compound & case & functional & remark & ¹¹⁵In quadrupolar coupling constant C_Q [MHz] \\
\hline
amorphous InGaZnO$_{4}$ quenched at 3 K/ps & In atom (bonded to 5 O; 3.94 Å from the defect) at interstitial H (charge -1; as H on metal; nearest metals Zn at 1.5 Å, Ga at 2.5 Å, Ga at 2.7 Å, In at 2.9 Å and Ga at 3.0 Å) & HSE06 on r²SCAN geometries & such values missed their lab check, which had only other elements; a learned potential made the glass; usually not the lowest form at this charge; includes a lasting rearrangement of the glass & 279 \\